compound; space group; system; theory; remark; result
hexagonal WS2 (0001)/rhombohedral B6As (0001) interface, fit 2; -; -; r2SCAN+rVV10; -; "ideal work of separation 0.266 J/m²; shortest interfacial contact distance 1.99 angstrom; interface dipole 0.443 eV"
hexagonal Yb3Si5 (10-10)/hexagonal Ru (10-10) interface; -; -; r2SCAN+rVV10; -; "ideal work of separation 4.40 J/m²; shortest interfacial contact distance 2.37 angstrom; contact potential -0.646 eV"
titanium phosphide; P6_3/mmc; (10-12) surface; r²SCAN; -; γ_surf 1.73 J/m²
R-3m Sb(0001) on P21/c LaTaO4(001); -; -; r2SCAN+rVV10; -; "shortest interfacial contact distance 3.01 angstrom; interface dipole 0.345 eV"
I4/mmm Mn2Au(110) on C2/m In2Si2O7(010); -; -; r2SCAN+rVV10; -; "shortest interfacial contact distance 2.01 angstrom; interface dipole 0.429 eV"
LaSi2 on InGaP2(110); -; -; r2SCAN with HSE06 band edges; "this method failed a lab check: a barrier's change between two contacts on one III–V crystal; this method failed a lab check: a barrier's change between two nitrides or other such compounds on Si or Ge"; "n-type barrier height 0.778 eV; p-type barrier height 0.956 eV"
cubic ThN (100)/cubic CaO (100) interface; -; -; r2SCAN+rVV10; this method failed a lab check: work of separation; ideal work of separation 0.790 J/m²
P-3m1 HfTe2(0001) on Fm-3m Cu(111); -; -; r2SCAN+rVV10; -; "ideal work of separation 1.04 J/m²; shortest interfacial contact distance 2.55 angstrom; contact potential -0.169 eV"
rhombohedral Sr3P2O8 (01-15)/monoclinic ScAl3N4 (010) [wurtzite (11-20)] interface; -; -; r2SCAN+rVV10; -; "ideal work of separation 1.12 J/m²; shortest interfacial contact distance 1.90 angstrom; interface dipole -0.565 eV"
P4/mmm TaRu(110) on Pm-3m LaPb3(100); -; -; r2SCAN+rVV10; -; "ideal work of separation 2.61 J/m²; shortest interfacial contact distance 2.76 angstrom; contact potential 1.30 eV"
film of L12 ThRh3 (110) on rhombohedral LaSb5O12 (10-14); -; -; r2SCAN+rVV10 with HSE06 band edges; this method failed a lab check: a barrier's change between two metals on one substrate; "n-type barrier height 1.69 eV; p-type barrier height 3.02 eV"
cementite-type Cr3C (010)/SnSe (010) (Cmcm) interface; -; -; r2SCAN+rVV10; -; "shortest interfacial contact distance 2.41 angstrom; interface dipole 1.07 eV"